Task: estimate the r2SCAN result for an added argon atom in amorphous WSi$_2$ (lowest-energy site, averaged over cells) (remark: a most stable site has a host atom moved to another place, and a lower one may have been missed; a learned potential made the glass).
Answer: closest host-atom distance from Ar 2.65 Å and nearest-neighbour count of Ar 13